DFT results

## Ga2AlPAs2 (space group #44), (0 1 0) surface, 8.0 Å slab
PBE results
E_vac − E_CBM: 4.04 eV

## 3R-MoSSe (space group #160), two-dimensional crystal, 3-layer-thick film
HSE06@PBE results
remark: doubtful
E_vac − E_CBM: 3.21 eV

## Li2ClBr (space group #123), (1 1 0) surface, 5.3 Å slab
PBEsol results
E_vac − E_CBM: 1.21 eV

## HfZrO4 (space group #11), (0 1 0) surface, 7.2 Å slab
HSE06@PBE results
E_vac − E_CBM: 1.66 eV

## HfO2, thin film exposing the (001) face, thickness of about 8 Å, with substitution of the outermost Hf by Ta
PBEsol results
E_vac − E_CBM: 3.20 eV

## Ga2AlP2As (space group #119), (1 0 0) surface, 3.9 Å slab
r2SCAN results
E_vac − E_CBM: 3.61 eV

## Al2SeS (space group #160), two-dimensional crystal, 3-layer-thick film
PBEsol+D3 results
remark: doubtful
E_vac − E_CBM: 4.71 eV

## CrSBr (space group #59), two-dimensional crystal, 1 monolayer
HSE06 results
E_vac − E_CBM: 5.07 eV

## InGaNAs, thin film exposing the (11-20) face, thickness t ≈ 7 Å (ordered-cell indices), P substitution at the outermost As sites
r2SCAN results
E_vac − E_CBM: 4.61 eV

## CSi2 (space group #44), (1 0 0) surface, 9.7 Å slab
r2SCAN results
E_vac − E_CBM: 4.90 eV

## In5P3As2 (space group #119), (1 0 0) surface, 6.3 Å slab
PBEsol results
E_vac − E_CBM: 4.63 eV

## Ta2O5 (space group Pmmn), (010) surface, 13.1 Å film
PBE results
E_vac − E_CBM: 4.53 eV
observed: Ta2O5 (phase not stated): electron affinity 3.2 eV

## InGaSeTe (space group R3m), sheet, 2 layers
r2SCAN+D3(BJ) results
remark: doubtful
E_vac − E_CBM: 4.44 eV

## BiSb3S2Te4 (space group Cm), (010) surface, 4.2 Å film
PBE results
E_vac − E_CBM: 3.61 eV

## SnBiSbTe4 (space group #160), two-dimensional crystal, 1 monolayer
PBE+rVV10L results
remark: doubtful
E_vac − E_CBM: 4.32 eV

## beta-HgS (space group #216), (1 1 0) surface, 10.4 Å slab
PBEsol results
E_vac − E_CBM: 5.03 eV

## BiSbSeTe2 (space group #160), two-dimensional crystal, 1 monolayer
HSE06 results
remark: doubtful
E_vac − E_CBM: 4.31 eV

## CsI3 (space group #62), (0 0 1) surface, 5.2 Å slab
HSE06 results
E_vac − E_CBM: 3.85 eV

## hydrophilite (CaCl2), (0 0 1) surface, 4.1 Å slab
rSCAN results
E_vac − E_CBM: 2.16 eV

## GaAlN2 (space group #160), (11-20) surface, 6.3 Å slab
PBEsol results
E_vac − E_CBM: 3.78 eV

## Ga2AlAs3 (space group #44), (1 0 0) surface, 8.0 Å slab
LDA results
E_vac − E_CBM: 4.29 eV

## Sn3SSe5 (space group R3), sheet, 1 layer
LDA results
remark: doubtful
E_vac − E_CBM: 5.27 eV

## Mg3ZnCd2Te6 (space group #8), (0 1 0) surface, 20.4 Å slab
HSE06@PBE results
E_vac − E_CBM: 3.56 eV

## GaAlP2, thin film exposing the (11-20) face, t_film ≈ 8 Å, surface ∥ parent {110}_cubic, outermost P → As
HSE06@PBE results
E_vac − E_CBM: 3.91 eV

## K2ClI (space group #166), (11-20) surface, 4.5 Å slab
HSE06@PBE results
E_vac − E_CBM: 1.39 eV

## SnPtS2Se2 (space group #6), two-dimensional crystal, 2-layer-thick film
r2SCAN results
remark: doubtful
E_vac − E_CBM: 4.59 eV

## Na2Ag3Cl5 (space group #12), (0 1 0) surface, 3.9 Å slab
PBE+D3 results
E_vac − E_CBM: 2.49 eV

## orthorhombic Ag2SO4 (space group Fddd), (001) surface, 12.3 Å film
PBE results
E_vac − E_CBM: 4.87 eV

## α-quartz SiO2 (space group #154), (0001) surface, 7.4 Å slab
PBEsol+D3(BJ) results
E_vac − E_CBM: 4.92 eV
observed: SiO2 (amorphous): electron affinity 0.9 eV (298 K)

## hexagonal Na3Bi (space group #194), (0001) surface, 14.4 Å slab
PBE results
E_vac − E_CBM: 2.72 eV

## MgHg4Te5 (space group #119), (1 0 0) surface, 4.6 Å slab
PBE results
E_vac − E_CBM: 3.45 eV

## Al3P2As (space group Imm2), (100) surface, 7.8 Å film
PBE+D3 results
E_vac − E_CBM: 4.34 eV